Calculated properties

GGA-PBEsol run on Sr2MgAg in P4/mmm finished: density of states within about 0.4 eV of the Fermi level = 0.803 states/eV per atom
r²SCAN run on NbMoCo4 in P-6m2, Zn substituting for Co (site 2 of 3), 1 in 24 (remark: doubtful: the cells may be in different spin or electronic states, so their differences needn't come from the stated change) finished: density of states within about 0.4 eV of the Fermi level = 1.038 states/eV per atom
MGGAC run on Fe3N2 in Pnma finished: density of states within about 0.4 eV of the Fermi level = 0.512 states/eV per atom, spin polarisation near the Fermi level = -26.31 %, largest spin moment on one atom = 3.214 μB
HSE run on Rh2ZnGe in Fm-3m, neutral germanium vacancy defect, cell size N_atoms = 32 finished: density of states within about 0.4 eV of the Fermi level = 0.162 states/eV per atom
HSE06+D3(BJ) run on MoVS2Se2 in Pm, neutral selenium vacancy defect (site 3 of 4), cell size N_atoms = 24 finished: density of states within about 0.4 eV of the Fermi level = 0.063 states/eV per atom, spin polarisation near the Fermi level = -48.28 %, net spin moment of the cell = 2 μB, largest spin moment on one atom = 0.714 μB
GGA-PBEsol run on Hf4Cr3C2N5 in R3m finished: density of states within about 0.4 eV of the Fermi level = 0.408 states/eV per atom, spin polarisation near the Fermi level = 24.95 %, largest spin moment on one atom = 1.892 μB
SOGGA run on La2Pt3AgGe4 in C222, Zn substituting for Ge (site 3 of 3), 1 in 12 finished: density of states within about 0.4 eV of the Fermi level = 0.487 states/eV per atom
GGA-PBEsol run on NbVW in Imma, neutral vanadium vacancy defect, cell size N_atoms = 36 finished: density of states within about 0.4 eV of the Fermi level = 0.723 states/eV per atom
HISS run on Ta2Ge in Pnma, silicon at the germanium position, sublattice concentration 1/8 finished: density of states within about 0.4 eV of the Fermi level = 0.260 states/eV per atom
GGA-PBEsol run on Sc4BiTe2Se in P2/m, neutral boron in an interstitial position, cell size N_atoms = 32 finished: density of states within about 0.4 eV of the Fermi level = 0.553 states/eV per atom
SCAN+rVV10 run on FeCo3Al4 in P4/mmm finished: density of states within about 0.4 eV of the Fermi level = 0.404 states/eV per atom, spin polarisation near the Fermi level = -29.29 %, largest spin moment on one atom = 0.543 μB
HISS run on Y2PdAg in Fm-3m finished: density of states within about 0.4 eV of the Fermi level = 0.547 states/eV per atom
GGA-PBEsol run on Cr2CoIrC in C2/m finished: density of states within about 0.4 eV of the Fermi level = 1.004 states/eV per atom
r²SCAN run on Nb2V2C3 in C2/m, Cr substituting for V, 25% Cr finished: density of states within about 0.4 eV of the Fermi level = 0.473 states/eV per atom
GGA-PBEsol run on TaNiP in Pnma finished: density of states within about 0.4 eV of the Fermi level = 0.348 states/eV per atom
HISS run on ZrPtSi2 in Cmcm, gallium at the silicon position (3-fold site), sublattice concentration 1/36 finished: density of states within about 0.4 eV of the Fermi level = 0.184 states/eV per atom